Computed values

1. 2H-AlP: PET-OMAD-S+D3(BJ) (machine-learned potential) atomic volume 20 Å³ per atom
2. Ag1 Rb1 Se3 [C2/c]: r2SCAN+D4 calculated largest energy gap near the Fermi level 0.775 eV, calculated energy gap between occupied and unoccupied states 0.775 eV